| Compound | Case | Theory | Remark | Result |
|---|---|---|---|---|
| amorphous SiO2 with 4.1 OH per nm² | reaction O-H* + MoO2Cl2 → O-MoO2Cl* + HCl at a full inhibitor layer of bis(dimethylamino)dimethylsilane (bound by SiMe2(NMe2)2 + H* → SiC4H12N* + C2H7N; 2.1 per nm²), less one molecule per cell,, 1.45 nm² cell, gas at 10 Pa | transition-state theory on optB88-vdW//r2SCAN+rVV10 | not checked against measurements; a higher saddle may lie on the way; an unconfirmed saddle; one patch of a glass that a learned potential made; the reference layer relaxed to a lower form; the slab has a lower form; with estimated vibrations | log10 of the site-normalised net rate (s⁻¹) at 250 °C, parallel reactions not considered -1.4; log10 of the site-normalised net rate (s⁻¹) at 400 °C, parallel reactions not considered -1.3; log10 of the site-normalised net rate (s⁻¹) at 550 °C, parallel reactions not considered -1.2 |
| amorphous Si3N4 with 4.3 NH2 and 4.3 NH per nm² | reaction N-H* + Ti(NMe2)4 → N-Ti(NMe2)3* + HNMe2 (Ti(NMe2)4 = tetrakis(dimethylamido)titanium) at a full inhibitor layer of acetic acid (bound by AcOH + NH2* → C2H3O2* + NH3; 4.3 per nm²), 1.16 nm² cell, gas at 10 Pa | transition-state theory on HSE06-D3(BJ)//r2SCAN+rVV10 | not checked against measurements; its edge-sharing tetrahedra may be unusually reactive; one patch of a glass that a learned potential made; the slab has a lower form; with estimated vibrations | log10 of the site-normalised net rate (s⁻¹) at 150 °C, parallel reactions not considered -14.8; log10 of the site-normalised net rate (s⁻¹) at 250 °C, parallel reactions not considered -12.9; log10 of the site-normalised net rate (s⁻¹) at 350 °C, parallel reactions not considered -11.6 |
| OH-terminated amorphous HfO2 (6.7 OH nm⁻²) | reaction O-H* + HfCp(NMe2)3 → O-Hf(C5H5)(NMe2)2* + HNMe2 (HfCp(NMe2)3 = (cyclopentadienyl)tris(dimethylamido)hafnium) at a full inhibitor layer of butylphosphonic acid (bound by BuPO3H2 + OH* → PC4H10O3* + H2O; 3.3 per nm²), 1.19 nm² periodic slab, gas held at 10 Pa | transition-state theory on optB88-vdW//r2SCAN+rVV10 | not checked against measurements; from a constrained structure, not a true saddle; one patch of a glass that a learned potential made; the final products' energy is unknown; with estimated vibrations | log10 of the site-normalised net rate (s⁻¹) at 150 °C, parallel reactions not considered -51.5; log10 of the site-normalised net rate (s⁻¹) at 250 °C, parallel reactions not considered -43.0; log10 of the site-normalised net rate (s⁻¹) at 350 °C, parallel reactions not considered -37.3 |
| W (110), bare | reaction MoO2Cl2 → MoO2Cl* + Cl* at a full inhibitor layer of pyridine (bound by pyridine → C5H4N* + ½ H2; 4.7 per nm²), 1.48 nm² periodic slab, gas held at 10 Pa | transition-state theory on rev-vdW-DF2//r2SCAN+rVV10 | not checked against measurements; from a constrained structure, not a true saddle; other bonds change too; the adsorbed precursor is ionized, so this holds only at about one per cell; the inhibitors move aside, over an unknown barrier; the top may be a constrained point on the way into the layer; with estimated vibrations | log10 of the site-normalised net rate (s⁻¹) at 250 °C, parallel reactions not considered -5.1; log10 of the site-normalised net rate (s⁻¹) at 400 °C, parallel reactions not considered -4.1; log10 of the site-normalised net rate (s⁻¹) at 550 °C, parallel reactions not considered -4.3 |
| Ru (0001), bare | reaction Ru(EtCp)2 → C14H17Ru* + H* (by C-H scission; Ru(EtCp)2 = bis(ethylcyclopentadienyl)ruthenium) at a full inhibitor layer of methanesulfonic acid (bound by MeSO3H → CH3SO3* + ½ H2; 5.7 per nm²), less one molecule per cell,, 1.57 nm² periodic slab, gas held at 10 Pa | transition-state theory on r2SCAN+rVV10 | not checked against measurements; assumes that the H is carried off; with estimated vibrations | log10 of the site-normalised net rate (s⁻¹) at 150 °C, parallel reactions not considered -6.3; log10 of the site-normalised net rate (s⁻¹) at 250 °C, parallel reactions not considered -5.4; log10 of the site-normalised net rate (s⁻¹) at 350 °C, parallel reactions not considered -4.7 |
| OH-terminated amorphous Al2O3 (7.2 OH nm⁻²) | reaction GeH4 → GeH3* + H* (with the H going to the surface's O), 1.11 nm² periodic slab, gas held at 10 Pa | transition-state theory on ωB97M-V//r2SCAN+rVV10 | r2SCAN+rVV10 missed its lab check on sticking probabilities; includes a surface proton's move; one patch of a glass that a learned potential made; the product can fall back, so it assumes a further step that takes 1 s; the slab has a lower form; with estimated vibrations | log10 of the site-normalised net rate (s⁻¹) at 150 °C, parallel reactions not considered -13.9; log10 of the site-normalised net rate (s⁻¹) at 250 °C, parallel reactions not considered -13.2; log10 of the site-normalised net rate (s⁻¹) at 350 °C, parallel reactions not considered -13.0; log10 of the site-normalised net rate (s⁻¹) at 450 °C, parallel reactions not considered -12.7 |
| clean TiN(100) surface | reaction [C6H6N]* + WF6 → F* + [C6H6N]WF5 at a full inhibitor layer of aniline (bound by aniline → C6H6N* + ½ H2; 4.5 per nm²), 1.78 nm² periodic slab, gas held at 10 Pa | transition-state theory on optB88-vdW//r2SCAN+rVV10 | not checked against measurements; from a constrained structure, not a true saddle; in the adsorbed product the ligand only bridges to the surface; other bonds change too; the top may be a constrained point on the way into the layer; with estimated vibrations | log10 of the site-normalised net rate (s⁻¹) at 250 °C, parallel reactions not considered -11.8; log10 of the site-normalised net rate (s⁻¹) at 400 °C, parallel reactions not considered -9.1; log10 of the site-normalised net rate (s⁻¹) at 550 °C, parallel reactions not considered -7.3 |